Simulation summary

HISS run on a Si vacancy near the interface of SiO2 on Si(001) (model 2), 2.7 Å into the Si from interface 1 (remark: one site in one model; one charge is only metastable; includes a wider rearrangement of the stack; its rebonding leaves an atom further out short of a bond; the same calculation in HSE06 missed its lab check) finished: +2/+1 trap level above the silicon valence band edge = -0.13 eV
transition-state theory on r2SCAN+rVV10 run on amorphous C96H54 (a-C:H, [H] = 36 at.%), reaction C-C + HBr → C-Br + H-C of one molecule with one C-C bond, at one 1.58 Å bond picked as typical, with the attacked C bonded to 2 H and 2 C, and the leaving C to 1 H and 3 C at angles of 101°, 106° and 113° to the bond (remark: not checked against measurements; the glass is a bond-switching model; the highest of 2 saddles; no tunnelling or back reaction) finished: log10(A/s⁻¹) at 25 °C (ZPE term included in A) = 14.0, log10 of the reaction rate constant k in s⁻¹ at 400 °C, starting from the molecular precursor state beside the bond = 0.6, reaction rate per bond at 400 °C in equilibrium with a gas reservoir at 1 bar (log10 of the value in s⁻¹) = -13.1, log10(A/s⁻¹) at 400 °C (ZPE term included in A) = 13.2, log10 of the reaction rate constant k in s⁻¹ at 900 °C, starting from the molecular precursor state beside the bond = 5.8, reaction rate per bond at 900 °C in equilibrium with a gas reservoir at 1 bar (log10 of the value in s⁻¹) = -5.2
RPBE//rev-vdW-DF2 run on CH2C(O)CHC(CH2)O + O → CH2C(O)CHC(CH)O + OH reaction with all species adsorbed on Ir(100) finished: activation energy relative to the separately adsorbed reactants = 1.22 eV
HSE06 + one-dimensional multiphonon theory run on HfZrO4 (Pc), N on O's site, on the O site with 1 Hf + 2 Zr neighbours at a mean 2.11 Å, net spin 0 μB at charge +3 and 1 μB at charge +2, in a metastable form at charge +2 (remark: it has rearranged away from the named sites; a lower electronic state was found; the carrier changes its orbital on the way; one vibration describes it poorly; from an extrapolated curve; near or past the s-wave limit, so it only shows fast capture; such values missed their lab check badly, and real capture can be far faster) finished: direct non-radiative multiphonon capture cross-section for electrons at 300 K, defect initially in charge state +3 = 1.5e-12 cm², direct non-radiative multiphonon capture cross-section for electrons at 150 K, defect initially in charge state +3 = 3.2e-12 cm², direct non-radiative multiphonon capture cross-section for electrons at 450 K, defect initially in charge state +3 = 9.1e-13 cm², electron capture coefficient Cn at 300 K by direct multiphonon capture, initial charge state +3 = 1.3e-05 cm³/s, apparent activation energy for thermally activated electron capture, from σn(T) near 300 K, capture at charge +3 = -0.03 eV